Calculated properties

reduced-density amorphous InGaZnO4 (ρ = 5.24 g cm⁻³), In atom (bonded to 4 O and 1 H; to 5 O without the defect; 1.78 Å from the defect) at an O vacancy holding one H (charge -1; as H on metal; the missing O was bonded to 1 Ga and 2 Zn; nearest metals Zn at 1.3 Å, Zn at 1.6 Å, Ga at 1.7 Å, In at 3.1 Å and Zn at 3.5 Å) | HSE06 on r2SCAN geometries (remark: such values missed their lab check, which had only other elements; a learned potential made the glass; metals trap two of the electrons, and in HSE06 such forms are almost never as stable as charge +1; the sign means little, as η is near 1) | C_Q(¹¹⁵In): 216 MHz